{"formula": "amorphous HfO2 with 6.7 OH per nm²", "case": "tetrakis(dimethylamido)hafnium adsorbed on a full inhibitor layer of trimethoxy(propyl)silane (bound by Si(nPr)(OMe)3 + H* → SiC5H13O2* + CH4O; 2.5 per nm²), less one molecule per cell,, 1.19 nm² cell", "xc": "optB88-vdW//r2SCAN+rVV10", "remark": "not checked against measurements; one patch of a glass that a learned potential made", "non-dissociative adsorption energy (negative if bound) [eV]": -1.20}
{"formula": "gas-phase reaction SnEtCl3 → SnHCl3 + C2H4", "xc": "ωB97M(2)//PBE0-D3(BJ)", "remark": "not checked against measurements", "one-step enthalpy of the transition state relative to the reactants at 298 K [kJ mol⁻¹]": 318.2}
{"formula": "isolated neutral Be–Cu atom pair", "case": "lowest state found, head-on (180° c.m. scattering), c.m. energies", "xc": "scalar-relativistic ωB97M-V", "remark": "not checked against measurements", "distance of closest approach at 1 eV [Å]": 1.504, "distance of closest approach at 3 eV [Å]": 1.367, "distance of closest approach at 10 eV [Å]": 1.134, "distance of closest approach at 30 eV [Å]": 0.896, "distance of closest approach at 100 eV [Å]": 0.666, "distance of closest approach at 300 eV [Å]": 0.4741}
{"formula": "O2 adsorbate on the (110) face of fluorinated rutile SnO2, 4.7 terminal F/nm² and 4.7 bridging F/nm²", "case": "molecular adsorption, coverage 0.78 nm⁻²", "xc": "rev-vdW-DF2//r2SCAN+rVV10", "remark": "not checked against measurements; the gap nearly closes, so it's sensitive to the cell and method; depends on the slab's thickness", "adsorption energy (negative if bound) [eV]": -0.15}
{"formula": "the reaction SiF2I2* → SiFI2* + F* on Si-terminated MnP-type RhSi(011) (axes b < a < c)", "xc": "optB88-vdW//rev-vdW-DF2", "remark": "the same calculation in rev-vdW-DF2 missed its lab check; the path may rise further; only an estimate, as no saddle converged; further bonds break past the saddle", "activation barrier relative to the adsorbed reactant [eV]": 0.13, "TS energy vs. gas-phase reactant [eV]": -0.63}
{"formula": "β-Si3N4", "sg": "P63/m", "case": "Zn on Si's site, charge -1, spin 1/2, about Cs symmetry, nucleus: Si with 4 N at 1.73 to 1.74 Å, 3.34 Å from the atom with the most spin, mean of 2 alike", "xc": "HSE06 hybrid DFT", "spin-up minus spin-down electron count in the atom's Voronoi cell [electrons]": 0.000, "atomic d spin population ρd (PAW sphere) [electrons]": 0.001}
{"formula": "elementary reaction (CH3)3CN* → CH3C(CH2)(CH3)N* + H* on Si-terminated MoSi2(112) (tetragonal phase) at a preadsorbed Si coverage of 16.9 nm⁻²", "case": "slab cell with a surface area of 1.24 nm²", "xc": "optB88-vdW//rev-vdW-DF2", "remark": "the same calculation in rev-vdW-DF2 missed its lab check on clean surfaces' barriers; the surface itself rearranges; the layer rearranges into a lower form than its reference; the layer has a lower arrangement that the search missed; counts from the reactant's rearranged layer", "activation barrier relative to the adsorbed reactant [eV]": 1.98, "reverse activation energy relative to the separately adsorbed products [eV]": 2.68}
{"formula": "BAs", "sg": "F-43m", "case": "intrinsic stacking fault on (111), with 10×10²⁰ free electrons per cm³", "xc": "LDA on r2SCAN geometries", "remark": "not checked against measurements", "planar fault energy [mJ/m²]": 48.0}
{"formula": "adsorbate-free Cu(100)", "case": "surface Cu atom (bonded to 12 Cu; 1.7 Å below the surface's top heavy atom; one of 16 alike)", "xc": "r2SCAN on r2SCAN+rVV10 geometries", "ground-state partial charge on Cu from Bader analysis [e]": 0.02, "Bader charge of Cu with the core hole (hole charge included) [e]": 0.55}
{"formula": "LiIrAl2 intermetallic", "sg": "Fm-3m, no. 225", "case": "relaxed using the r2SCAN functional", "xc": "HSE06 + Boltzmann transport with a constant mean free path", "remark": "not checked against measurements", "orbital MR (B ⊥ I, Bλ = 100 T nm, three-axis average) [%]": 0.40, "orbital MR (B ⊥ I, Bλ = 1000 T nm, three-axis average) [%]": 15, "longitudinal Lorentz-force magnetoresistance Δρ/ρ0 (three-axis mean, B × mean free path = 100 T nm) [%]": 0.27, "longitudinal Lorentz-force magnetoresistance Δρ/ρ0 (three-axis mean, B × mean free path = 1000 T nm) [%]": 10}
{"formula": "amorphous phase of In-Ga-Zn-O with 1:1:2 cation stoichiometry", "case": "O atom (bonded to 1 In and 3 Zn; to 1 In and 2 Zn without the defect; 2.76 Å from the defect) at interstitial H (charge -1; as a hydroxyl; nearest metals Zn at 2.4 Å, Zn at 2.4 Å, Zn at 2.5 Å, Ga at 2.8 Å and In at 3.0 Å)", "xc": "r2SCAN meta-GGA", "remark": "such values missed their lab check; a learned potential made the glass; it may ionize in a larger cell; metals trap two of the electrons, and in HSE06 such forms are almost never as stable as charge +1", "nuclear quadrupole coupling constant C_Q of ¹⁷O [MHz]": 4.04, "ηQ": 0.35}
{"formula": "the aqueous equilibrium [RuO3(OH)(H2O)]⁻ ⇌ [RuO3(OH)2]²⁻ + H⁺", "xc": "r2SCAN-D4/SMD//B3LYP-D4 with no outer waters and a literature proton hydration energy", "remark": "the same calculation in ωB97M-V/SMD missed its lab check; the method's mean absolute error on like measurements is 4.0 log units", "pK_a at 25 °C": 11.2}